According to r²SCAN+rVV10, a surface Mo atom (bonded to O and 10 Mo, and to N of the adsorbate; 1.0 Å below the adsorbate-free surface's top heavy atom) beside intact adsorbed SiMe2(NMe2)2 on (110) surface of molybdenum with a 2×1 superstructure of oxygen in threefold hollows at half-monolayer coverage (coverage 0.89 per nm²) has a r(Mo-O) of 2.13 Å, a shortest Mo-Mo bond distance of 2.55 Å, a largest bond length d(Mo–Mo) of 3.29 Å and a Mo–N(ads) bond length of 2.35 Å.